[r²SCAN+rVV10] 180° (110) domain wall of tetragonal BaTiO3, at -1.5% biaxial strain across the polar axis (remark: not checked against measurements): domain-wall energy = 20.8 mJ/m², domain-wall motion barrier per unit wall area = 51.6 mJ/m², ΔP between the adjacent domains = 86.1 μC cm⁻², expansion normal to the domain wall = 0 pm, largest Bloch-like polar displacement in the wall = 0.000 Å
[harmonic transition-state theory on RPBE//rev-vdW-DF2] scission of surface-bound AlH(CH3)Cl into surface-bound AlHCl and CH3 on the Al/Co termination of CoAl(110) (remark: no saddle, as the path falls straight to the products): lg(k_fwd/s⁻¹) at 200 °C = 8.7, lg(k_fwd/s⁻¹) at 300 °C = 9.3, lg(k_fwd/s⁻¹) at 400 °C = 9.7, log10(k_rev/s⁻¹) at 300 °C, per site at unit coverages = 8.5, log10 of the reactive sticking probability at 300 °C = 0.0
[PBEsol] CsCl-type ruthenium aluminide, Ga-on-Ru substitution (remark: not checked against measurements): relaxation volume = 2.8 Å3, rate of change of formation energy with (001) in-plane biaxial tensile strain = -41 meV/%, ∂E_form/∂ε for [100] uniaxial loading with free lateral relaxation, tensile strain positive = -14 meV/%
[B3LYP-D4/C-PCM] combined attack of HF(aq) and H3O⁺(aq) that cleaves the Si–N bond in silicon nitride modeled as the cluster Si(OH)2F-NHSiH3, 3 further explicit waters, etchant at 1 mol/L, its parts already together, associative path (remark: this method missed its lab check; ωB97M-V's Si-N barriers are far below those from measured etch rates): increase in Gibbs energy at 25 °C across the pair of points setting the barrier in ωB97M-V = 39.8 kJ/mol
[r²SCAN+rVV10] a 3-atom Al cluster on bare α-Al2O3(0001), lowest form found, unreacted with the surface (remark: this method missed its lab check): cluster binding energy per atom vs. separated adatoms on the surface (positive = bound) = 0.20 eV, energy to remove one atom from the cluster as an isolated adatom = 0.85 eV, per-atom energy with the bulk metal as zero = 0.65 eV, binding energy per atom relative to free atoms (positive = bound) = 3.09 eV
[HSE06] baddeleyite-type hafnium oxide, Mn-on-Hf substitution, in its lowest form at each charge (remark: the supercell may bias an open shell's anisotropy; not checked against measurements): (0/-1) charge transition level above the VBM at -1.5% hydrostatic volume change = 2.019 eV, (0/-1) charge transition level above the VBM at +1.5% hydrostatic volume change = 1.814 eV, thermodynamic transition level ε(0/-1) relative to the valence band maximum under +2% biaxial strain in the (001) plane = 1.599 eV, thermodynamic transition level ε(0/-1) relative to the valence band maximum, uniaxial stress along [100] giving -1% strain = 1.978 eV, thermodynamic transition level ε(0/-1) relative to the valence band maximum, uniaxial stress along [100] giving +1% strain = 1.842 eV
[r²SCAN-D4//PBE0-D3(BJ)] the gas-phase reaction Si(CH3)3(OCH(CH2N(CH3)2)(CH3)) → CH3N(CH3)CH2C(CH3)O + SiH(CH3)3 (remark: the same calculation in ωB97M-V missed its lab check on main-group barriers): activation enthalpy at 298 K (one step) = 271.0 kJ/mol
[r²SCAN ΔSCF on r²SCAN+rVV10 geometries] silicon (100) surface (2×1) whose dimers each carry one hydrogen atom and one OH group, with all the groups on the same side of the row, C atom (in C2HF3O2; bonded to 3 F and C) of reacted CF3COOH (inserted into a surface Si-Si bond), coverage 0.85 per nm² (remark: other products may be lower; less sure, as electrons probably drifted into a level that the hole pulls down): binding energy Eb of the carbon 1s level with respect to the vacuum level of the surface without adsorbates (calibrated to one measured line) = 296.62 eV